First-principles data

[PBE] Cd6 S3 Se1 Te2 in P3m1, (0001) biaxial strain, ε = +3%: E_strained − E_unstrained = 10.86 meV per atom, average in-plane stress (tensile positive) = 2.037 GPa
[r2SCAN] ordered InSe₀.₅S₀.₅, two-dimensional crystal: calculated direct gap E_g,dir = 2.166 eV